formula	system	method	result
first transition state in the aqueous cleavage of the Sb-O bond of Sb(OH)2-OSb(OH)2 (a cluster model of the native oxide of a III-V compound of Sb) by HF	3 further explicit waters, etchant at 1 mol/L, associative path; at this point: Sb-F forms and 2 H transfers	ωB97M-V/SMD//B3LYP-D4	WBI of the Sb–O bond to the leaving group 0.73; central Sb atomic charge (IAO) 1.60 e; leaving-oxygen IAO charge -1.02 e; Wiberg bond index of the forming Sb–F bond 0.09
the first transition state in the aqueous cleavage of the Sb-O bond of Sb(OH)2-OSb(OH)2 (a cluster model of the native oxide of a III-V compound of Sb) by OH⁻	3 further explicit waters, etchant at 1 mol/L, associative path; at this point: Sb-O forms and H transfer	ωB97M-V/SMD//B3LYP-D4	WBI of the Sb–O bond to the leaving group 0.71; central Sb atomic charge (IAO) 1.55 e; leaving-oxygen IAO charge -1.03 e; Wiberg bond index of the forming Sb–O bond 0.22
the first transition state in the aqueous cleavage of the Sb-O bond of Sb(OH)2-OSb(OH)2 (a cluster model of the native oxide of a III-V compound of Sb) by H2O2 (keeping its O-O bond)	3 further explicit waters, etchant at 1 mol/L, associative path; at this point: Sb-O forms and 2 H transfers	ωB97M-V/SMD//B3LYP-D4	WBI of the Sb–O bond to the leaving group 0.57; central Sb atomic charge (IAO) 1.59 e; leaving-oxygen IAO charge -0.90 e; Wiberg bond index of the forming Sb–O bond 0.29
second transition state in the aqueous cleavage of the Sb-O bond of Sb(OH)2-OSb(OH)2 (a cluster model of the native oxide of a III-V compound of Sb) by HCl	3 further explicit waters, etchant at 1 mol/L, its parts already together, associative path; at this point: H transfer	ωB97M-V/SMD//B3LYP-D4	WBI of the Sb–O bond to the leaving group 0.50; central Sb atomic charge (IAO) 1.53 e; leaving-oxygen IAO charge -0.94 e
first transition state in the aqueous cleavage of the Sb-O bond of Sb(OH)2-OSb(OH)2 (a cluster model of the native oxide of a III-V compound of Sb) by HCl	3 further explicit waters, etchant at 1 mol/L, its parts already together, associative path; at this point: Sb-Cl forms and H transfer	ωB97M-V/SMD//B3LYP-D4	WBI of the Sb–O bond to the leaving group 0.59; central Sb atomic charge (IAO) 1.59 e; leaving-oxygen IAO charge -0.90 e; Wiberg bond index of the forming Sb–Cl bond 0.20
second intermediate in the aqueous cleavage of the Sb-O bond of Sb(OH)2-OSb(OH)2 (a cluster model of the native oxide of a III-V compound of Sb) by HF with H3O⁺	3 further explicit waters, etchant at 1 mol/L, its parts already together, associative path; at this point: adduct	ωB97M-V/SMD//B3LYP-D4	WBI of the Sb–O bond to the leaving group 0.55; central Sb atomic charge (IAO) 1.70 e; leaving-oxygen IAO charge -0.84 e; Wiberg bond order (WBO) of the new antimony–fluorine bond 0.41
the second intermediate in the aqueous cleavage of the Sb-O bond of Sb(OH)2-OSb(OH)2 (a cluster model of the native oxide of a III-V compound of Sb) by F⁻	3 further explicit waters, etchant at 1 mol/L, associative path; at this point: adduct	ωB97M-V/SMD//B3LYP-D4	WBI of the Sb–O bond to the leaving group 0.26; central Sb atomic charge (IAO) 1.61 e; leaving-oxygen IAO charge -0.88 e; Wiberg bond order (WBO) of the new antimony–fluorine bond 0.45
first transition state in the aqueous cleavage of the Sb-O bond of Sb(OH)2-OSb(OH)2 (a cluster model of the native oxide of a III-V compound of Sb) by H3PO4	3 further explicit waters, etchant at 1 mol/L, associative path; at this point: Sb-O forms and H transfer	ωB97M-V/SMD//B3LYP-D4	WBI of the Sb–O bond to the leaving group 0.58; central Sb atomic charge (IAO) 1.63 e; leaving-oxygen IAO charge -0.88 e; Wiberg bond index of the forming Sb–O bond 0.15